{"formula": "orthorhombic ordered Hf₀.₁₂₅Zr₀.₈₇₅", "sg": "Immm", "xc": "r2SCAN, quasi-harmonic to first order", "mean linear thermal expansion at 300 K by r2SCAN [10⁻⁶/K]": 6.7, "mean linear thermal expansion from 300 to 1000 K by r2SCAN [10⁻⁶/K]": 6.9, "mean Grüneisen parameter at 300 K by r2SCAN": 1.07, "thermal pressure coefficient at 300 K by r2SCAN [MPa/K]": 1.90}
{"formula": "tetragonal Ag₈Cu", "sg": "I4/mmm", "xc": "r2SCAN, quasi-harmonic to first order", "mean linear thermal expansion at 300 K by r2SCAN [10⁻⁶/K]": 19.9, "mean Grüneisen parameter at 300 K by r2SCAN": 2.57, "thermal pressure coefficient at 300 K by r2SCAN [MPa/K]": 6.25}